trigonal ordered In0.25Ga0.75Se (P3m1, no. 156), +1% equibiaxial strain in (0001)
functional: PBE+D3(BJ)
CBM effective mass: 0.08 m_e

cubic lead nickel tungsten oxide Pb2NiWO6 (Fm-3m, no. 225), +2% strain along [001], no Poisson relaxation
functional: r2SCAN
remark: doubtful
CBM effective mass: 2.07 m_e

tetragonal lanthanum lutetium aluminum oxide LaLuAl2O6 (I-42m, no. 121), at a pressure of 6 GPa
functional: r2SCAN+D3(BJ)
CBM effective mass: 0.68 m_e

rhombohedral lithium bismuth telluride Li3BiTe3 (R3c, no. 161)
functional: LAK
CBM effective mass: 0.42 m_e

orthorhombic Mg2 Pb1 Se1 Te2 (Imm2, no. 44), +2% strain applied along the [010] axis
functional: SCAN
CBM effective mass: 0.56 m_e

zinc-blende GaAs (F-43m, no. 216), shear strain of +4.5% between the [110] and [001] directions
functional: PBEsol
remark: doubtful: the gap is so narrow that the bands may be inverted
CBM effective mass: 0.02 m_e
lab value: unstrained GaAs (cubic (Td), F-43m): electron mass 0.066 m_e (single crystal)

cassiterite (SnO2)
functional: LAK
CBM effective mass: 0.21 m_e
lab value: electron mass 0.3 m_e (density-of-states)

2H-WS2 (P63/mmc), -1.5% uniaxial strain along [11-20]
functional: GFN1-xTB (tight binding)
remark: doubtful: it relaxed to a cell whose proportions differ from the given one's by over 8%
CBM effective mass: 0.84 m_e

alpha-Si3N4 (P31c), -0.5% biaxial strain in the (11-20) plane
functional: PBEsol
CBM effective mass: 0.68 m_e
lab value: Si3N4 (amorphous): electron mass 0.5 m_e (film, approximate value)

tetragonal strontium lead titanium oxide SrPbTi2O6 (P4/mmm, no. 123), -2% strain applied along the [001] axis
functional: PBE
remark: doubtful
CBM effective mass: 0.65 m_e

CdHgI4 (P-4m2)
functional: r2SCAN+rVV10
CBM effective mass: 0.26 m_e

monoclinic ordered Ge0.25Si0.75O2 (C2, no. 5)
functional: PBEsol
CBM effective mass: 0.60 m_e

AlInGa2O6 (P-3m1), +0.5% biaxial strain in the (0001) plane
functional: PBEsol
CBM effective mass: 0.24 m_e

1T-HfS2 (P-3m1)
functional: GLLB-SC
CBM effective mass: 0.62 m_e

orthorhombic strontium scandium niobium oxide Sr2ScNbO6 (Pmm2, no. 25)
functional: PBE
CBM effective mass: 1.18 m_e

SnGeSi4N8 (Pm)
functional: PBE
CBM effective mass: 0.42 m_e

monoclinic Al4 F3 N3 (C2, no. 5), -2% equibiaxial strain in (001)
functional: PBEsol
CBM effective mass: 0.36 m_e

rhombohedral gallium aluminum oxide GaAlO3 (R3m, no. 160), +1.6% equibiaxial strain in (11-20)
functional: WC
CBM effective mass: 0.28 m_e

tetragonal calcium zirconium tin oxide Ca2ZrSnO6 (P4/mmm, no. 123)
functional: PBE
CBM effective mass: 0.32 m_e

spinel CdAl2S4 (Fd-3m)
functional: LDA
remark: doubtful: the result may have an error that comes from the set-up or the analysis
CBM effective mass: 0.34 m_e

rhombohedral ordered Cd0.2Mg0.8S (R3m, no. 160)
functional: BLYP
CBM effective mass: 0.25 m_e

rhombohedral La1 O6 Sb1 Sc2 (R32, no. 155), at a pressure of 12 GPa
functional: r2SCAN
CBM effective mass: 0.41 m_e

monoclinic scandium indium aluminum nitride Sc3InAl2N6 (Cm, no. 8), ε_biax = +1.5% in the (001) plane, all other strains zero
functional: r2SCAN+D3(BJ)
CBM effective mass: 0.51 m_e

cubic perovskite YAlO3 (Pm-3m)
functional: PBEsol
CBM effective mass: 0.45 m_e

tetragonal yttrium scandium gallium nitride YSc2GaN4 (P4mm, no. 99)
functional: PBE
CBM effective mass: 0.46 m_e

monoclinic O5 P1 Ta1 (C2/c, no. 15), constrained to the VPO5 lattice
functional: WC
CBM effective mass: 0.86 m_e

nitratine (NaNO3) (R-3c, no. 167)
functional: r2SCAN
CBM effective mass: 2.60 m_e

trigonal ordered Ga0.5Al0.5N (P3m1, no. 156), -3% equibiaxial strain in (0001)
functional: vdW-DF2
CBM effective mass: 0.27 m_e

rhombohedral beryllium mercury sulfide BeHgS2 (R3m, no. 160)
functional: revPBE+D3(BJ)
CBM effective mass: 0.15 m_e

orthorhombic ordered In0.5Al0.5As0.25Sb0.75 (Pmm2, no. 25), +0.8% equibiaxial strain in (100)
functional: PBE
remark: doubtful: the gap is so narrow that the bands may be inverted
CBM effective mass: 0.03 m_e

InGa3Al2N6 (P3m1), +2.25% biaxial strain in the (0001) plane, other dimensions held
functional: PBE+D4
CBM effective mass: 0.16 m_e

orthorhombic N2 O1 Si2 (Cmc2_1, no. 36), +1% equibiaxial strain in (100)
functional: PBEsol
CBM effective mass: 0.46 m_e